DFT results

| Compound | Space group | Case | Method | Remark | Result |
|---|---|---|---|---|---|
| the fcc Ir(111) / about 15 Å of melt-quenched TiN / fcc Ir(111) junction | - | the lowest in energy of 3 small samples, listed from the bottom up, close-packed rows parallel, the two leads aligned | LAK + Landauer transport | the same calculation in r2SCAN missed its lab check on sharp joins of pure metals; a learned potential made the glass | RA product 8.38 fΩ m²; average probability of electron reflection 94.0 %; area-normalised Landauer conductance, G/A 0.1121 ×10¹⁵ S/m² |
| reaction CH2C* → CH2* + C* on Si-terminated hexagonal MoSi2(10-11) | - | - | RPBE//rev-vdW-DF2 | no saddle was found on the path | barrier along the proposed path, relative to the adsorbed reactant 1.60 eV |
| ferroelectric orthorhombic HfO2 | - | interstitial Na atom | r2SCAN | - | shortest Na–O separation, defect charge +1 1.99 Å |
| homoepitaxial Mg adatom on Mg(0001) | - | - | RPBE | the same calculation in r2SCAN+rVV10 missed its lab check on metal adatoms | adsorption energy referenced to the isolated gas-phase atom (negative if bound) -0.511 eV |
| pristine Mo(110) | - | reaction Ru(tmm)(CO)3 → Ru(tmm)(CO)2* + CO* (Ru(tmm)(CO)3 = tricarbonyl(trimethylenemethane)ruthenium) at a full inhibitor layer of (dimethylamino)trimethylsilane (bound by SiMe3(NMe2) → SiC5H14N* + ½ H2; 2.0 per nm²), less one molecule per cell,, simulation cell cross-section 1.54 nm² | rev-vdW-DF2//r2SCAN+rVV10 | not checked against measurements | energy change of reaction from isolated reactants to adsorbed products -4.63 eV |
| the gas-phase reaction AlF3(NH3) → AlF3 + NH3 | - | - | PBE0-D3(BJ) | this method missed its lab check | BDE_298 167.0 kJ mol⁻¹; entropy of reaction at 298 K and 1 bar 134 J/(mol K) |
| lone W adatom on an Sb-doped W(110) surface (1/4 of top-layer sites substituted) | - | - | RPBE | the same calculation in r2SCAN+rVV10 missed its lab check on metal adatoms; the adatom is metastable, as it's lower once it enters or rearranges the surface; the adatom is partly embedded, or the surface buckles under it; the added element's arrangement is assumed | adsorption energy referenced to the isolated gas-phase atom (negative if bound) -5.345 eV |
| amorphous In-Ga-Zn oxide (In:Ga:Zn = 3:2:1) | - | O atom (bonded to 2 In and 1 Ga; to 2 In and 2 Ga without the defect; 2.95 Å from the defect) at an O vacancy (charge +2; the missing O was bonded to 2 In and 1 Ga; nearest metals In at 2.0 Å, In at 2.4 Å, Ga at 2.6 Å, Ga at 3.0 Å and Ga at 3.4 Å) | r2SCAN | not checked against measurements; a learned potential made the glass; without the cell's charged background, about 0.2 eV higher per unit of positive charge; with the core hole its sign may differ | O 1s binding energy shift without final-state effects, relative to the O average in the defect-free film -0.29 eV; initial-state O 1s core-level binding energy shift relative to the same atom in the defect-free structure -0.10 eV |
| α-quartz SiO2 | P3221 | interstitial Au atom, charge +2, spin 1/2, about C2 symmetry, nucleus: O with 2 Si at 1.64 to 1.66 Å, 2.47 Å from the atom with the most spin, mean of 2 alike | r2SCAN on HSE06 geometries | in a test radical the isotropic part was over 25% off the all-electron value | ¹⁷O A_iso -33.5 MHz; ¹⁷O anisotropic hfi parameter (A∥ − a)/2 -14.7 MHz |
| Ni-site P at the [1-10] symmetric tilt Σ3 (112) grain boundary in CsCl-type NiAl | - | preferred segregation site, areal solute density 1/0.80 nm⁻² | r2SCAN | - | distance from the P solute to the nearest Ni atom 2.13 Å; distance from the P solute to the nearest Al atom 2.37 Å; Voronoi volume VV of solute P 12.5 Å^3 |
| beryllium–rhenium neutral-atom pair in isolation | - | in the lowest electronic state located | scalar-relativistic r2SCAN | - | highest occupied molecular orbital (HOMO) energy at r = 1.6 Å -4.99 eV; highest occupied molecular orbital (HOMO) energy at r = 1.8 Å -4.35 eV; highest occupied molecular orbital (HOMO) energy at r = 2 Å -4.42 eV |
| OH* → H* + O* on Si-terminated Mo5Si3(110) | - | - | harmonic transition-state theory on optB88-vdW//rev-vdW-DF2 | the same calculation in rev-vdW-DF2 missed its lab check on barriers | decadic logarithm of the forward rate coefficient in s⁻¹ at 200 °C 4.0; decadic logarithm of the forward rate coefficient in s⁻¹ at 300 °C 5.6; decadic logarithm of the forward rate coefficient in s⁻¹ at 400 °C 6.7; log10 of the reverse rate coefficient in s⁻¹ per surface site at 300 °C, for unit coverages of the reacting species -1.4 |